Simulation summary

| Compound | Case | Theory | Remark | ΔE_seg from the slab center, negative if favorable [eV per Sm] |
|---|---|---|---|---|
| m-ZrO2 (001) slab in vacuum (P21/c, 6 cation layers) | 2x1 cell, bare film, Sm-doped at 2 Zr sites with 1 O vacancy, cell area 54 Å², dopants in the 2nd cation layer | LDA on r2SCAN+rVV10 geometries | the same calculation in r2SCAN+rVV10 missed its lab check; includes a lasting rearrangement of the host; the doped film is only metastable with the dopants in the middle; includes a rearrangement of a face with the dopants in the middle | -0.501 |
| m-HfO2 (001) slab in vacuum (P21/c, 6 cation layers) | 2x1 cell, bare film, Sm-doped at 2 Hf sites with 1 O vacancy, cell area 53 Å², dopants in the 2nd cation layer | one-shot HSE06 on r2SCAN+rVV10 orbitals and geometries | the same calculation in r2SCAN+rVV10 missed its lab check; includes a move of the O vacancy to the surface; the doped film is only metastable with the dopants in the middle | -0.446 |